Simulation summary

Task: estimate the rev-vdW-DF2 result for ordered NbS₁.₅Se₀.₅ (space group P3m1).
Answer: density 4.981 g/cm³, mean distance to the nearest neighbour 2.498 Å, lattice constant a 3.355 Å, lattice constant c 12.35 Å and mean distance from the Nb site to its 6 nearest neighbours 2.510 Å

Q: What does PBEsol give for the Fe-Cu compound FeCu (space group P4/mmm)?
A: The density is 8.803 g/cm³, the mean distance to the nearest neighbour is 2.444 Å, the lattice constant a is 2.444 Å, the lattice constant c is 11.31 Å and the mean distance from the Fe site to its 12 nearest neighbours is 2.528 Å.